{"compound": "orthorhombic Ta2Nb4As3P3", "space_group": "Imm2", "method": "r²SCAN", "D(E) averaged from about 0.4 eV below to about 0.4 eV above E_F [states/eV per atom]": 0.211}
{"compound": "La2Pd4As3P", "space_group": "P-4m2", "system": "Au substituting for Pd (site 1 of 3), 1 in 16", "method": "AM05", "D(E) averaged from about 0.4 eV below to about 0.4 eV above E_F [states/eV per atom]": 0.372}
{"compound": "Co2Pd3Ni", "space_group": "P3m1", "system": "(11-20) surface, 5.3 Å film", "method": "GGA-PBEsol", "E_vac − E_F [eV]": 4.9}
{"compound": "Zr6MnInBi", "space_group": "P-6", "method": "r²SCAN", "D(E) averaged from about 0.4 eV below to about 0.4 eV above E_F [states/eV per atom]": 1.013, "energy relative to the composition-weighted average of Zr6MnIn2 and Zr6MnBi2 in their P-62m forms [meV/atom]": 31.06}
{"compound": "orthorhombic TaNb2Ru3GeSi2", "space_group": "Amm2", "method": "r²SCAN", "remark": "doubtful: the cell and its end members may not have kept one structure", "energy relative to the composition-weighted average of Ta3Ru3GeSi2 and Nb3Ru3GeSi2 in their P-62m forms [meV/atom]": -0.846}
{"compound": "trigonal ordered Al0.5Ga0.5N", "space_group": "P3m1", "system": "(11-20) face, 4.7 Å film", "method": "WC", "remark": "doubtful: it includes the strain energy of another functional's geometry", "surface energy [J/m^2]": 2.4}
{"compound": "M-type GdTaO4", "space_group": "C2/c", "system": "cadmium-on-gadolinium substitution (Cd_Gd), 1 in 4", "method": "GGA-PBEsol", "unit-cell edge length a [Å]": 7.004, "cell parameter along the b axis [Å]": 10.99, "unit-cell edge length c [Å]": 5.050, "mean distance between the dopant and its 8 nearest neighbours [Å]": 2.411, "per-atom volume change ΔV/V_0 [%]": -0.373}
{"compound": "VPtSe3Te", "system": "freestanding sheet", "method": "r²SCAN", "remark": "doubtful: the average over energy may be far from the value at the Fermi level itself, and can even change the other way", "D(E) averaged from about 0.4 eV below to about 0.4 eV above E_F [states/eV per atom]": 0.186, "degree of spin polarisation around E_F [%]": 43.10}
{"compound": "hexagonal Ti4C2PSe", "space_group": "P-6m2", "system": "(11-20) face, 8.0 Å film", "method": "r²SCAN", "surface energy [J/m^2]": 2.1}
{"compound": "orthorhombic PtS2", "space_group": "Pbca", "system": "freestanding sheet, 1 layer", "method": "SCAN+rVV10", "E_vac − E_CBM [eV]": 3.6}
{"compound": "Hf2NiSi2", "space_group": "P4/mbm", "system": "(100) surface, 12.3 Å film", "method": "HSE06", "calculated energy band gap [eV]": 0.0}
{"compound": "trigonal La3CuAl3Si2", "space_group": "P31m", "system": "neutral interstitial copper (Cu_i), 27-atom cell", "method": "GGA-PBEsol", "D(E) averaged from about 0.4 eV below to about 0.4 eV above E_F [states/eV per atom]": 0.425}
{"compound": "tetragonal Mg2La3Ag", "space_group": "P4/mmm", "method": "r²SCAN", "unit-cell edge length a [Å]": 3.943, "unit-cell edge length c [Å]": 11.62, "crystal density [g/cc]": 5.270, "mean nearest-neighbor separation [Å]": 3.366, "shortest interatomic distance [Å]": 3.329}
{"compound": "monoclinic Ca2Ni2Ge", "space_group": "C2/c", "method": "LDA", "D(E) averaged from about 0.2 eV below to about 0.2 eV above E_F [states/eV per atom]": 0.572}
{"compound": "monoclinic NiWO4", "space_group": "P2/c", "system": "gold-on-nickel substitution (Au_Ni), 1 in 4", "method": "B3LYP", "remark": "not the ground state; doubtful", "calculated largest energy gap near the Fermi level [eV]": 1.495, "measured": "undoped NiWO4 (wolframite, P2/c): band gap 2.97 eV"}
{"compound": "In4Se3S", "space_group": "Imm2", "method": "HSE06+D3(BJ)", "calculated largest energy gap near the Fermi level [eV]": 1.275, "calculated energy gap between occupied and unoccupied states [eV]": 1.275}
{"compound": "monoclinic PbSnO3", "space_group": "C2/m", "method": "GGA-PBEsol", "median optical transition energy [eV]": 6.056}
{"compound": "monoclinic ordered Pb2Sn0.5Ge0.5Br6", "space_group": "C2/m", "method": "HSE06", "calculated energy band gap [eV]": 2.7}
{"compound": "BaPd2Al9", "space_group": "P6/mmm", "system": "Ni substituting for Pd, 1 in 4", "method": "HSE06", "remark": "doubtful: it includes the strain energy of another functional's geometry", "energy of substitution [eV]": 0.3}
{"compound": "tetragonal Sr4Bi2Sb", "space_group": "I-42d", "method": "LDA", "D(E) averaged from about 0.4 eV below to about 0.4 eV above E_F [states/eV per atom]": 0.754}
{"compound": "Ti3VAl2N2", "space_group": "P3m1", "method": "MS1", "D(E) averaged from about 0.2 eV below to about 0.2 eV above E_F [states/eV per atom]": 0.511}
{"compound": "Pd4Au5", "space_group": "I4/mmm", "method": "MACE-MPA-0 (machine-learned potential)", "cell volume per atom [A^3/atom]": 17}
{"compound": "trigonal SrAg2S2", "space_group": "P-3m1", "system": "(0001) face, 6.9 Å film", "method": "HLE17", "E_vac − E_CBM [eV]": 3.6}
{"compound": "hexagonal Ru5Pt", "space_group": "P-62m", "system": "gold-on-ruthenium substitution (Au_Ru) (next to 3 Pt and 9 Ru), 1 in 30", "method": "HSE12s", "D(E) averaged from about 0.4 eV below to about 0.4 eV above E_F [states/eV per atom]": 0.725}